At the HSE06 on r2SCAN geometries level, an H atom (neighbours Ga at 1.57 Å (which has 3 O), In at 2.36 Å (5 O); nearest O at 2.48 and 2.67 Å) at an O vacancy holding one H (charge -1; as H on metal; the missing O was bonded to 2 In, 1 Ga and 1 Zn; nearest metals In at 2.1 Å, Zn at 2.1 Å, Ga at 2.3 Å, In at 2.9 Å and Ga at 3.4 Å) in amorphous In-Ga-Zn-O (In:Ga:Zn = 2:3:1) (remark: such values missed their lab check, which had only other elements; a learned potential made the glass; it may ionize in a larger cell; metals trap two of the electrons, and in HSE06 such forms are almost never as stable as charge +1) shows a C_Q (e²qQ/h) of ²H of 0.068 MHz and an asymmetry parameter η of the electric field gradient tensor of 0.20.
At the r2SCAN on r2SCAN+rVV10 geometries level, a surface Zn atom (bonded to 3 O, and to C of the adsorbate; 0.2 Å above the adsorbate-free surface's top heavy atom) beside the adsorbed product of the step ZnEt2 → ZnEt* + Et* on pristine wurtzite ZnO(10-10) (adsorbate coverage of 0.75 per nm²) (remark: the product may have lower forms) shows a net Bader charge of the zinc atom in the ground state of 1.07 e and a Bader charge of Zn with the core hole (hole charge included) of 1.64 e.
According to r²SCAN, a native O interstitial (O_i) in β-Ga2O3 (spin-polarized, total moment 0 μB at charge state 0 and 1 μB at charge state -1, not the lowest-energy structure but a metastable one at charge state 0) (remark: one charge is never the lowest (negative U); one vibration describes it poorly; the host also self-traps holes; from an extrapolated curve; such barriers missed their lab check, and real ones can be far lower) has a Marcus-theory energy barrier to hole capture, initial charge -1 of 0.02 eV.
According to LC-ωPBE-D3(BJ)/SMD//B3LYP-D4, the cleavage by aqueous HF of the Si–N bond of SiF2-NH in cyclic SiF2NH(SiH2NH)3, a cluster model for silicon nitride (3 extra explicit H2O, [etchant] = 1 M, associative pathway) (remark: this method missed its lab check) has a ΔG(separated reactants → adduct IM3) at 25 °C of 7.2 kJ mol⁻¹, a Gibbs free energy change from the separated reactants to the fourth intermediate (an adduct) at 25 °C of 9.5 kJ mol⁻¹, a G(TS4) − G(separated reactants) at 25 °C (TS4 involving 3 H transfers) of 22.2 kJ mol⁻¹, a relative Gibbs energy of intermediate 5 (adduct, 25 °C, separated reactants = 0) of -53.9 kJ mol⁻¹, a ΔG(TS5, Si-N breaking) at 25 °C relative to separated reactants of -14.4 kJ mol⁻¹ and a G_rel of the product complex (25 °C, reference: infinitely separated reactants) of -46.8 kJ mol⁻¹.
At the LC-ωPBE-D3(BJ)/SMD//B3LYP-D4 level, OH⁻-mediated scission of the Si–As bond in SiF3–AsH2 in water (Si:As cluster model) (3 extra explicit H2O, [etchant] = 1 M, associative pathway) (remark: this method missed its lab check; no saddle was found, so a constrained structure stands in for it) shows a Gibbs energy of activation for TS1 measured from the separated reactants (Si-O formation and H transfer, 25 °C) of 42.5 kJ mol⁻¹.
At the DD-PBE0 on HSE06 geometries level, a C–Ca defect pair (CO–CaZr) in monoclinic ZrO2 (P2_1/c, No. 14) (charge -1, spin 1/2, on the O site with 3 Zr at a mean 2.09 Å, about C1 symmetry, nucleus: Zr with 6 O at 2.05 to 2.31 Å and 1 C at 2.25 Å, 2.25 Å from the atom with the most spin) (remark: the sign means little, as η is near 1) shows a C_Q(⁹¹Zr) of -27.7 MHz.
At the r2SCAN ΔSCF on r2SCAN+rVV10 geometries level, an O atom (in C3H6O2; bonded to C, and to Si of the surface) of reacted EtCOOH (turned into C4H9O2 (with CH3 from the slab, on Si)) on amorphous SiO2 surface with OSiMe3 and OH densities of 2.1 and 2.1 nm⁻², respectively (adsorbate coverage of 0.69 per nm²) (remark: not checked against measurements; one small patch, and a learned potential made the glass; the surface is metastable, as it has a lower form; other products may be lower) shows a core-level O 1s binding-energy shift relative to O bonded to C in gaseous EtCOOH of -1.50 eV, an initial-state part of the O 1s shift (relative to O bonded to C in gaseous EtCOOH) of -0.32 eV and a final-state (screening) part of the O 1s shift (relative to O bonded to C in gaseous EtCOOH) of -1.18 eV.
At the HSE06 level, interstitial In near the interface of amorphous Al2O3 on amorphous InGa3Zn2O8 (2.8 Å into the amorphous InGa3Zn2O8 from interface 1, bonded to 6 O at charge +3, bonded to 1 Ga + 3 O at charge +1) (remark: one site in one model; the glass itself may hold the carrier; includes a wider rearrangement of the stack; not converged with the cell's size; this method missed its lab check; includes rebonding) shows a configuration coordinate displacement ΔQ for the +3/+1 transition of 19.9 amu^½ Å.
At the rev-vdW-DF2 level, an ordered monolayer of the carboxylic acid C9H18O2 (R-COOH → RCOO* + H*, R = octyl, H* on a surface anion) on bare tetragonal SrTiO3(001), SrO-ended (remark: this kind of calculation missed its lab check) shows an optimal packing density in terms of energy per molecule, comparing 3.3 and 4.95 of 3.30 molecules/nm².
At the HSE06 on r2SCAN+rVV10 geometries level, anatase TiO2 with 3 Sb for Ti and 1 Li for Ti in 16 formula units (lowest arrangement found, stress-free) (remark: the same calculation in r2SCAN+rVV10 missed its lab check; the rutile cell can't hold a distortion that may lower it; these methods wrongly put other TiO2 phases below rutile) shows an energy relative to rutile of -7.8 meV per formula unit.
At the optB88-vdW on rev-vdW-DF2 geometries level, an ordered monolayer of the sulfonic acid C6H6O3S (R-SO3H → RSO3* + ½ H2, R = phenyl) on clean (110) facet of RuAl (remark: this kind of calculation missed its lab check; r2SCAN+rVV10's magnetism here may be an artefact; at one density or more, a ring has leant over, and binds through its carbons) shows an optimal packing density in terms of energy per molecule, comparing 3.19 and 3.99 of 3.99 molecules/nm².
At the r²SCAN level, an O atom (bonded to 1 In and 2 Ga; 3.08 Å from the defect) at an O vacancy (charge +2; the missing O was bonded to 3 Ga; nearest metals Ga at 2.3 Å, Ga at 2.3 Å, Ga at 2.9 Å, Zn at 3.0 Å and Ga at 3.0 Å) in amorphous In-Ga-Zn-O (In:Ga:Zn = 1:4:1) (remark: not checked against measurements; a learned potential made the glass; includes a lasting rearrangement of the glass; without the cell's charged background, about 0.2 eV higher per unit of positive charge; with the core hole its sign may differ) shows an initial-state contribution to the O 1s binding energy shift from the average over O atoms in the defect-free film of 0.46 eV and an initial-state O 1s core-level binding energy shift relative to the same atom in the defect-free structure of 0.11 eV.